First-principles data

Formula & System & Functional & Remark & Log10 of the desorption rate constant in s⁻¹ (200 °C) & Log10 of the desorption rate constant in s⁻¹ (300 °C) & Log10 of the desorption rate constant in s⁻¹ (400 °C) \\
\hline
surface-bound I atom on Al-terminated Al3Ti(110) & - & detailed balance with unit sticking on optB88-vdW//rev-vdW-DF2 & the same calculation in rev-vdW-DF2 missed its lab check on binding energies & -14.7 & -9.8 & -6.3 \\
RuCl3/Ru(0001) & - & detailed balance with unit sticking on r²SCAN+rVV10//rev-vdW-DF2 & the same calculation in rev-vdW-DF2 missed its lab check on binding energies; some starts fell apart, so it may be short-lived & -37.2 & -27.6 & -20.9 \\
AlI3/Mo(111) & - & detailed balance with unit sticking on r²SCAN+rVV10//rev-vdW-DF2 & the same calculation in rev-vdW-DF2 missed its lab check on binding energies & -36.2 & -26.9 & -20.4 \\
BH2OH adsorbed on W(110) & - & detailed balance with unit sticking on r²SCAN+rVV10//rev-vdW-DF2 & the same calculation in rev-vdW-DF2 missed its lab check on binding energies & -10.8 & -5.8 & -2.4 \\
Al(N(CH3)2)F2* on Al-terminated Al3Ta(110) & - & detailed balance with unit sticking on r²SCAN+rVV10//rev-vdW-DF2 & the same calculation in rev-vdW-DF2 missed its lab check on binding energies & -13.2 & -7.7 & -3.9 \\
CH3CHNCH3 on the Ni/Si-terminated (111) surface of NiSi & - & detailed balance with unit sticking on RPBE//rev-vdW-DF2 & the same calculation in rev-vdW-DF2 missed its lab check on binding energies & 8.2 & 10.0 & 11.2 \\
SiF4* on tetragonal MoSi2(110) (Mo/Si termination) & - & detailed balance with unit sticking on rev-vdW-DF2 & this method missed its lab check on binding energies & 12.5 & 12.8 & 13.0 \\
SiHI3 on Si-terminated NbSi2(10-12) & - & detailed balance with unit sticking on rev-vdW-DF2 & this method missed its lab check on binding energies; an adsorbate has partly split; some starts fell apart, so it may be short-lived & -0.2 & 2.7 & 4.8 \\
AlCl on Al-terminated RuAl(100) & - & detailed balance with unit sticking on optB88-vdW//rev-vdW-DF2 & the same calculation in rev-vdW-DF2 missed its lab check on binding energies & 1.0 & 3.5 & 5.3 \\
Zn(C2H5)(acac)/Rh(111) & acac: acetylacetonate & detailed balance with unit sticking on optB88-vdW//rev-vdW-DF2 & the same calculation in rev-vdW-DF2 missed its lab check on binding energies & -5.3 & -0.9 & 2.2 \\
[CH3][N]1[SiH]2[N]([CH3])[C]12[CH3] adsorbed on Co(0001) & - & detailed balance with unit sticking on r²SCAN+rVV10//rev-vdW-DF2 & the same calculation in rev-vdW-DF2 missed its lab check on binding energies; some starts fell apart, so it may be short-lived & -21.2 & -14.5 & -9.8 \\
adsorbed SiF4 on Si-terminated tetragonal WSi2(112) & - & detailed balance with unit sticking on optB88-vdW//rev-vdW-DF2 & the same calculation in rev-vdW-DF2 missed its lab check on binding energies & 12.3 & 12.6 & 12.8 \\
Cu(hfac)(vtms) adsorbed on Al-terminated θ-CuAl2(001) & hfac: hexafluoroacetylacetonate, vtms: vinyltrimethylsilane, SiC5H12 & detailed balance with unit sticking on rev-vdW-DF2 & this method missed its lab check on binding energies & -16.0 & -9.8 & -5.5 \\
SiH3Cl on the Si/Ti-terminated (0001) surface of Ti5Si3 & - & detailed balance with unit sticking on rev-vdW-DF2 & this method missed its lab check on binding energies; the program warned about an electronic state & -10.9 & -6.1 & -2.8 \\
NO on the Al/Ni-terminated (110) surface of NiAl & - & detailed balance with unit sticking on optB88-vdW//rev-vdW-DF2 & the same calculation in rev-vdW-DF2 missed its lab check on binding energies & -4.8 & -1.1 & 1.5 \\
cyclo-CH2CH2CH2CH2CH2 adsorbed on the Al/Rh-terminated RhAl(110) surface & - & detailed balance with unit sticking on optB88-vdW//rev-vdW-DF2 & the same calculation in rev-vdW-DF2 missed its lab check on binding energies & 9.6 & 10.7 & 11.5 \\
SiHI3 on Si-terminated NiSi2(111) & - & detailed balance with unit sticking on r²SCAN+rVV10//rev-vdW-DF2 & the same calculation in rev-vdW-DF2 missed its lab check on binding energies & 10.7 & 11.8 & 12.5 \\
AlH2Cp adsorbed on Al/Co-terminated CoAl(110) & - & detailed balance with unit sticking on rev-vdW-DF2 & this method missed its lab check on binding energies & -21.9 & -14.7 & -9.7 \\
CH3CHCH2 on the silicon-terminated IrSi(011) surface, Miller index referred to axes b < a < c & - & detailed balance with unit sticking on rev-vdW-DF2 & this method missed its lab check on binding energies & 6.3 & 8.3 & 9.7 \\
Cl adatom on Ni(111) & - & detailed balance with unit sticking on RPBE//rev-vdW-DF2 & the same calculation in rev-vdW-DF2 missed its lab check on binding energies & -17.5 & -11.9 & -8.0 \\
AlH2(Me-amd) adsorbed on Al/Ir-terminated IrAl(110) & Me-amd: N,N'-dimethylacetamidinate & detailed balance with unit sticking on rev-vdW-DF2 & this method missed its lab check on binding energies; a bond is so stretched that an adsorbate may be little more than its pieces & -23.2 & -16.1 & -11.2 \\
CHCCHCO on Si-terminated CoSi2(111) & - & detailed balance with unit sticking on optB88-vdW//rev-vdW-DF2 & the same calculation in rev-vdW-DF2 missed its lab check on binding energies & -11.1 & -5.6 & -1.8 \\
Al(CH$_{3}$CH(CH$_{2}$)CH$_{3}$)2Cl adsorbed on the Al-terminated γ-TiAl(110) surface & - & detailed balance with unit sticking on r²SCAN+rVV10//rev-vdW-DF2 & the same calculation in rev-vdW-DF2 missed its lab check on binding energies; some starts fell apart, so it may be short-lived; the slab's lower magnetic state isn't used & 1.7 & 4.6 & 6.7 \\
CH2CCH2 adsorbed on Ir(111) & - & detailed balance with unit sticking on r²SCAN+rVV10//rev-vdW-DF2 & the same calculation in rev-vdW-DF2 missed its lab check on binding energies & -13.5 & -8.1 & -4.3 \\